First-principles data

Q: What does r2SCAN+rVV10 give for the reaction O-AlMe2* + H2 → O-AlHMe* + CH4 (co-reactant's ligand exchange; following O-H* + AlMe3 → O-AlMe2* + CH4; the grafted Al is bonded to one O and one OH of the surface) on (101)-oriented alpha-cristobalite SiO2 with a silanol number of 4.9 OH/nm2 (all single silanols) (1.63 nm² supercell)?
A: The computed thin-slab band gap with surface states for the starting surface is 5.11 eV, the computed transition-state bandgap of the thin slab with surface states included is 5.09 eV and the computed thin-slab band gap with surface states for the product surface after any gaseous product has desorbed is 5.35 eV.